Simulation summary

crystal  symmetry  system  method  remark  result  experiment
beryllium telluride (BeTe)  No. 216  point defect Co_Be, substituted fraction x = 1/16  RS-DDH  -  computed widest gap in the density of states around E_F 2.069 eV; computed energy of the lowest unoccupied state relative to the highest occupied state 2.069 eV; total spin moment m_s of the cell 3 Bohr magnetons; largest local magnetic moment (spin contribution) 2.467 Bohr magnetons  undoped BeTe (F-43m): band gap = 2.8 eV (indirect)
CdZnGeO4  No. 8  neutral point defect Vac_O (site 1 of 8), 28-atom supercell, referenced to the pure elements  DFT (PBEsol)  -  ΔE_f 3.69 eV  -
Cd4HgS3Se2  No. 44  (010) slab, 10.5 Å thick film  r2SCAN meta-GGA  -  E_vac − E_VBM 6.03 eV  -
Ta3B4  No. 71  point defect Sr_Ta (7-fold site), substituted fraction x = 1/15  DFT (PBEsol)  -  DOS within ~0.4 eV of E_F 0.233 states/eV per atom  -
kaliochalcite (KH3Cu2S2O10)  -  neutral point defect Cu_i, calculated in a cell of 36 atoms  r2SCAN meta-GGA  -  total spin moment m_s of the cell 3 Bohr magnetons; largest local magnetic moment (spin contribution) 0.621 Bohr magnetons  -
Li2GeS3  Imm2  -  HSE06 hybrid DFT  -  effective mass of electrons 0.42 m_e  -
FeMoO4Cl  P4/nmm  sheet, 1 layer  HSE06 hybrid DFT  not the ground state  computed bandgap 3.09 eV  -
FeNi5As  No. 123  -  WC  -  magnetic moment per atom 0.68 μB per atom  -
BaTl2Cr2O8  No. 166  neutral point defect Vac_O (2-fold site), calculated in a cell of 26 atoms  DFT (PBEsol)  -  total spin moment m_s of the cell 2 Bohr magnetons; largest local magnetic moment (spin contribution) 1.264 Bohr magnetons  -
KBiO2  No. 15  point defect Pb_Bi, substituted fraction x = 1/8  DFT (PBEsol)  -  substitution energy 1.31 eV  -
MnPbTeO6  No. 149  (11-20) slab, 5.1 Å thick film  r2SCAN meta-GGA  not the ground state; doubtful: the result may have an error that comes from the set-up or the analysis  largest local magnetic moment (spin contribution) 2.382 Bohr magnetons  -
Cu3In7  No. 229  neutral point defect In_Cu, Cu-rich environment, 40 atoms per supercell  PET-OMat-S (machine-learned potential)  -  ΔE_f 0.59 eV  -
scheelite-type lutetium orthovanadate  -  (101) slab, 9.0 Å thick film  HSE12s  -  electron affinity (EA) 2.37 eV  -
Sc2AsSe  P63/mmc  -  HSE06 hybrid DFT  -  C33 170.6 GPa; C44 73.69 GPa; Voigt-Reuss-Hill Poisson ratio ν_VRH 0.226  -
NbVSi  No. 62  (001) slab, 3.9 Å thick film  HSE06 hybrid DFT  -  electron work function 4.25 eV  -
Sc5Cu4Al  -  (101)-oriented slab, t_film ≈ 13 Å, surface ∥ parent {510}_cubic, outermost Cu → Au  DFT (PBEsol)  -  average distance from each atom to its closest neighbor 2.726 Å; thickness d from the bottommost to the topmost atom 11.83 Å; distance from a substituent to the closest unsubstituted atom of the slab 2.711 Å  -
Ti3Ir2Ga3  No. 189  neutral point defect Ga_Ti, calculated in a cell of 24 atoms  DFT (PBEsol)  -  DOS within ~0.4 eV of E_F 0.516 states/eV per atom  -
TiPt12Sn3  No. 123  -  TM  -  DOS within ~0.4 eV of E_F 0.367 states/eV per atom  -
FeRh4CuGa2  No. 123  neutral point defect Vac_Rh, 32-atom supercell, referenced to the pure elements  DFT (PBEsol)  -  ΔE_f 1.42 eV  -
Ca3Pd2  No. 148  neutral point defect B_i, calculated in a cell of 30 atoms  r2SCAN meta-GGA  -  DOS within ~0.4 eV of E_F 0.429 states/eV per atom  -
MoIr6Rh  No. 187  neutral point defect Rh_Ir (site 1 of 2), 24-atom supercell, referenced to the pure elements  optB88-vdW  doubtful: it includes the strain energy of another functional's geometry  ΔE_f -0.06 eV  -
Cs4ZnAs2  No. 166  neutral point defect Vac_Cs (4-fold site), calculated in a cell of 28 atoms  rMS-RPBEl  doubtful: the moment doesn't fit the electron count, so bands are partly filled on this k-mesh  total spin moment m_s of the cell 0.889 Bohr magnetons; largest local magnetic moment (spin contribution) 0.052 Bohr magnetons  -
Zn2In3AlO8  No. 166  -  HSE06 hybrid DFT  -  lattice constant a 6.207 Å; c lattice constant 14.98 Å  -
Ba4SiBr4  No. 2  -  HSE06 hybrid DFT  -  V/N 44.2 Å³/atom  -
CoNi2Al3  No. 123  neutral point defect Vac_Ni (site 1 of 3), calculated in a cell of 48 atoms  DFT (PBEsol)  -  avg. 1NN radial relaxation around the defect (+ outward, − inward) -0.061 Å; max. displacement of host atoms 0.067 Å  -
Pt5S5Se4Te  No. 156  neutral point defect O_i, calculated in a cell of 45 atoms  r2SCAN+D3(BJ)  -  DOS within ~0.4 eV of E_F 0.213 states/eV per atom  -
CrCo3  No. 194  neutral point defect H_i, Co-rich environment, 24 atoms per supercell  MACE-MPA-0 (machine-learned potential)  -  ΔE_f -0.14 eV  -
MgLaZn2In  No. 119  (100) slab, 8.8 Å thick film  r2SCAN+D4+SOC  doubtful  DOS within ~0.2 eV of E_F 0.569 states/eV per atom  -
Ca2PtPd3Si4  No. 21  point defect Al_Si (site 3 of 3), substituted fraction x = 1/12  SOGGA  -  DOS within ~0.4 eV of E_F 0.448 states/eV per atom  -
ordered Cd0.5Zn0.5Se  No. 5  point defect Cl_Se (next to 1 Cd and 3 Zn), substituted fraction x = 1/18  r2SCAN meta-GGA  -  substitution energy 0.92 eV  -
Mg14GaSn  No. 38  neutral point defect Vac_Mg (site 6 of 7), 32-atom supercell, referenced to the pure elements  r2SCAN meta-GGA  -  ΔE_f 0.52 eV  -
LaRhIn  No. 189  (10-10) slab, 19.6 Å thick film  r2SCAN+D3(BJ)  -  DOS within ~0.2 eV of E_F 0.685 states/eV per atom  -